Calculated properties

ωB97M-V//ωB97X-D3(BJ) predicts that the homogeneous gas reaction of Ru(CO)$_3$ with N$_2$O yielding RuO(CO)$_3$ and N$_2$ by transfer of an oxygen atom (remark: this method missed its lab check on transition metals' reaction enthalpies) has a Δ$_r$H(298 K) of -256.4 kJ/mol, a Gibbs free energy of the products relative to the reactants at 100 °C and 1 bar of -253.8 kJ/mol, a Gibbs free energy of the products relative to the reactants at 200 °C and 1 bar of -252.7 kJ/mol, a Gibbs free energy of the products relative to the reactants at 300 °C and 1 bar of -251.6 kJ/mol and a Gibbs free energy of the products relative to the reactants at 400 °C and 1 bar of -250.4 kJ/mol.
harmonic transition-state theory on rev-vdW-DF2 gives the bond scission step Si$_2$Cl$_6$* → SiCl$_2$SiCl$_3$* + Cl* on the Co/Si-terminated (100) facet of CoSi decorated with Co adatoms at 20.5 nm⁻² (cell cross-section 1.17 nm^2) (remark: this method missed its lab check on clean surfaces' barriers; may be too fast, as any rise to the separated fragments isn't counted; further bonds break past the saddle) a log10 of the reactive sticking coefficient at 300 °C of 0.0.
DFT-r2SCAN predicts that zirconium at the Σ13 (431)[$\bar{1}$11] symmetric tilt boundary of face-centered cubic Cu (0.98 nm² per solute atom) (remark: only its sign was checked against measurements) has an effect of solute on work of separation, per solute atom, Rice-Wang (positive = cohesion-enhancing, negative = embrittling), without solute rearrangement to other surface sites of 0.90 eV and a change in the Griffith work of interfacial separation due to the solute (solute left at the site where cleavage finds it) of 0.15 J/m².
DD-r2SCAN predicts that the complex formed by Cd substituting for Ga and Mg substituting for Ga in wurtzite GaN (P6$_3$mc, No. 186) (lowest-energy configuration for each charge state) (remark: not checked against measurements) has a trap level E$_t$ − E$_v$ (0/−) of 0.64 eV, a dε(0/-1)/dP, referenced to the VBM of -1 meV/GPa and a d[E$_C$ − ε(0/-1)]/dP of 38 meV/GPa.